First-principles data

1. SnSiGe2 [No. 6], neutral native silicon interstitial, 24-atom cell, from the pure elements: DFT (r2SCAN) formation energy 3.21 eV
2. Ca6SnGeO2 [Fm-3m]: SevenNet-0 (machine-learned potential) shear modulus (Hill average) 32.21 GPa, Young's modulus (Hill average) 80.88 GPa, highest zone-centre vibration of the computed cell 330.5 cm⁻¹, energy of mixing from Ca3SnO and Ca3GeO in the Pm-3m structure -0.956 meV/atom, Poisson's ratio (Hill average) 0.256, longitudinal speed of sound in a polycrystal 5.294 km/s
3. ZrGeO4 [No. 88], (001)-oriented surface, 10.5 Å film: vdW-DF-cx electron affinity 3.55 eV
4. CuCoTe4 [No. 14], (001)-oriented surface, 12.7 Å film: vdW-DF density of states within about 0.2 eV of the Fermi level 0.569 states/eV per atom
5. SnSi [No. 119], (100)-oriented surface, 16.1 Å film: DFT (PBE) mean distance to the nearest neighbour 2.752 Å, distance between the film's outermost nuclei 13.58 Å, shortest distance between two atoms 2.737 Å
6. SnHfTe3S [No. 6]: r2SCAN+D3(BJ) formation energy -0.72 eV per atom
7. Sn2SiGeS8, isolated sheet: HSE06@PBE electron affinity 5.52 eV
8. TaScO4 [No. 119]: hybrid DFT (HSE06) calculated band gap 4.17 eV
9. Ta2VC3 [Immm], (010) surface, 8.7 Å film: DFT (PBE) (remark: doubtful) density of states within about 0.2 eV of the Fermi level 0.382 states/eV per atom
10. Al2In5P7 [No. 8]: DFT (PBEsol) lattice constant a 7.053 Å, lattice constant b 4.072 Å, lattice constant c 23.41 Å
11. Al3Zr [No. 12], zinc-for-aluminum substitution (site 3 of 3), 1 in 24: DFT (r2SCAN) (remark: doubtful: it includes the strain energy of another functional's geometry) substitution energy 0.22 eV
12. wurtzite AlP [P63mc], (11-20) surface, 17.4 Å film: DFT (LDA) (remark: doubtful: it includes the strain energy of another functional's geometry) surface energy 1.00 J/m²
13. Cr4ZnCaS8 [No. 216]: DFT (PBEsol) largest spin moment on one atom 2.730 μB
14. MgCd2Se3 [No. 119], (100)-oriented surface, 10.7 Å film: DFT (PBEsol) electron affinity 4.24 eV
15. AlYO3 [No. 74], cadmium-for-yttrium substitution, 1 in 8: DFT (PBEsol) substitution energy 8.18 eV
16. NiRu3 [Pm-3m]: DFT (PBE) (remark: doubtful: it includes the strain energy of another functional's geometry) formation energy 0.21 eV per atom
17. GaInO3 II: DFT (PBEsol) formation energy -1.79 eV per atom
18. Ge2N2O [Cmc21], (010) surface, 5.8 Å film: HSE06@PBE calculated band gap 2.77 eV
19. BiSbI6 [No. 146]: PET-MAD-S 1.6+D3(BJ) (machine-learned potential) bulk modulus 11 GPa
20. CdZnS2, (11-20) film, about 8 Å thick (on the ordered crystal's own axes): HSE06@PBE calculated smallest direct gap 3.212 eV
21. orthorhombic NiSi [No. 62], (001)-oriented surface, 11.3 Å film: SevenNet-0 (machine-learned potential) surface energy 1.44 J/m²
22. SiGe [Ama2], (100) surface, 9.8 Å film, hydrogen-capped: DFT (PBEsol) surface energy relative to the bulk and H2 molecules 0.244 J/m²
23. GeIn2Te4 [No. 166], isolated sheet, 1 layer: r2SCAN+rVV10 mean distance to the nearest neighbour 2.902 Å, height between the outermost atoms 10.36 Å, lattice constant a 4.231 Å
24. Bi2AgNaCl8, isolated sheet: PBEsol+D3(BJ) (remark: doubtful: it includes the strain energy of another functional's geometry) energy of mixing from AgBiCl4 and NaBiCl4 as such sheets 1.146 meV/atom